Computed values

According to LAK ΔSCF on r²SCAN geometries, an O atom (bonded to 3 Hf at 2.11 to 2.53 Å and 1 Ta at 2.23 Å; 2.2 Å into the monoclinic HfO2(001) from the electrode's outer plane) in a stack of monoclinic HfO2(001) between TaN(001) electrodes (remark: atoms' shifts narrowly missed their lab check; one small model of the interface; the stack has a lower, rebuilt form; the oxide's binding energies are probably too high) has a core-level O 1s binding energy (from the Fermi level, calibrated to one measured line) of 531.98 eV. At the PBEsol ΔSCF on r²SCAN+rVV10 geometries level, an O atom (bonded to N, and to Hf of the surface) of intact adsorbed N2O on hydroxylated m-HfO2(-111) with terminal and bridging OH coverages of 2.3 and 2.3 nm⁻² (at a coverage of 0.76/nm²) (remark: its lab check passed, but had no case like this; less sure, as electrons probably drifted into a level that the hole pulls down) shows a core-level O 1s binding energy (from the vacuum level of the adsorbate-free surface, calibrated to one measured line) of 540.65 eV and a core-level O 1s binding-energy shift (relative to the substrate's own line) of 5.30 eV.